In experiments on SiO2 (amorphous), the ionisation energy is 9.4 eV. Within DFT (PBE), the (110) surface of orthorhombic tridymite (SiO2) [C2221] (13.2 Å film) is found to have a valence band maximum below the vacuum level of 6.5 eV.
Within revPBE, β-Co(001) (5.2 Å film) is found to have a density of states within about 0.2 eV of the Fermi energy of 1.428 states/eV per atom, an electron spin polarization in an energy window around EF of -79.25 % and a largest single-site spin moment (m_max) of 1.855 μB.
Within DFT (r2SCAN), SnSiO4(110) [C2221] (5.1 Å film) is found to have a valence band maximum below the vacuum level of 8.6 eV.
Within HSE06@PBE, a sheet of SnHgSe2 [Cm] (1 layer) is found to have a calculated E_gap of 2.0 eV.
Within HSEsol, Zn5Se4Te [I-4m2] is found to have a calculated E_gap of 2.0 eV.
A neutral Hf vacancy in HfZrO4 [I41/a] (24-atom cell, from the pure elements) was studied in DFT (PBEsol), where its defect formation energy equals 16.6 eV.
Within GFN1-xTB (tight binding), S at the Se position (3-fold site) in Chevrel-phase Mo6TlSe8 (1 in 16) is found to have a density of states within about 0.4 eV of the Fermi energy of 0.844 states/eV per atom.
Within DFT (PBE), the (11-20) surface of SnSi3 [R3m] (8.1 Å film, hydrogen-capped) is found to have a nucleus-to-nucleus film thickness excluding hydrogen atoms of 6.377 Å and a d_min (non-H atoms only) of 2.361 Å.
Hf2Au(001) [I4/mmm] (17.3 Å film) was studied in PET-OMat-S (machine-learned potential), where its surface formation energy equals 2.3 J/m2.
Within HSEsol, InGaAlAs3(11-20) [P3m1] (6.2 Å film) is found to have a valence band maximum below the vacuum level of 5.6 eV.
CoNiSi2(010) [Pmc21] (17.5 Å film) was studied in DFT (PBE), where its mean NN distance equals 2.264 Å, its slab thickness d between the centres of the outermost atoms equals 16.52 Å and its shortest interatomic distance equals 2.212 Å.
Within DFT (PBE), Cl at the Se position (next to 4 Mg and 2 Zn) in MgZnSe2 [P4/mmm] (1 in 16) is found to have a length of lattice vector a of 3.838 Å, a unit-cell parameter c of 5.491 Å, a mean dopant-site bond length (CN = 6) of 2.813 Å and a ΔV/V (per-atom volumes) of 0.276 %.
Within PBE+D3(BJ), TiSSe [P3m1] is found to have a volume per atom of 19 A^3/atom.
W2Mo(010) [Fmmm] (8.9 Å film) was studied in DFT (PBEsol), where its surface formation energy equals 3.4 J/m2.
Within r²SCAN+D3(BJ), In at the Ti position in HfTiS4 [P3m1] (1 in 4) is found to have a calculated widest band gap in the vicinity of the Fermi level of 0.738 eV and a calculated E_LUMO − E_HOMO of 0.000 eV.
Within PET-OMat-S (machine-learned potential), KMgNiO6I(11-20) [P312] (10.4 Å film) is found to have a surface formation energy of 1.0 J/m2.
Within DFT (PBE), In at the Sn position in ilmenite MgSnO3 (1 in 8) (remark: doubtful: it includes the strain energy of another functional's geometry) is found to have a substitution energy E_sub of 2.0 eV.
Within DFT (PBE), LaYScAlO6 [R3] (remark: doubtful) is found to have an electron effective mass m* of 1.92 m_e.
Within DFT (PBE), La3Ti2AlO9 [P-3m1] is found to have a formation enthalpy of -3.2 eV/atom.
A neutral Ru vacancy in rutile RuO2 (24-atom cell) was studied in DFT (PBE), where its density of states within about 0.4 eV of the Fermi energy equals 0.532 states/eV per atom.
Within DFT (r2SCAN), Cs3P2BrCl8 [C2/m] (remark: doubtful) is found to have an electron effective mass m* of 0.62 m_e.
Within PET-OMat-S (machine-learned potential), Ni2GeSi(001) [P21] (9.4 Å film) is found to have a surface formation energy of 0.7 J/m2.
When RhGe (P213) is measured, a = 4.862 Å (FeSi type (B20)). B20 RhGe [P213] was studied in DFT (r2SCAN), where its length of lattice vector a equals 4.905 Å.
Within DFT (PBEsol), neutral interstitial H in Ga4As3P [P-43m] (32-atom cell) is found to have a maximum atomic displacement in the host lattice of 0.480 Å.